Formula  System  Functional  Shortest bond length from V to the ligand's O [Å]  Longest bond length from V to the ligand's O [Å]  Bond length from V to the ligand's OH [Å]  Bond length from V to oxo [Å]  Bond length from V to water [Å]
[VO(HO$_{2}$)(O$_{2}$)(H$_{2}$O)] (solvent: water)  roughly pentagonal pyramidal, singlet, ligand bound by 3 O and 1 OH, protonated at coordinated O; ligand, in any protonation state: peroxide  B3LYP-D4/C-PCM with no outer waters  1.823  1.869  2.058  1.584  2.058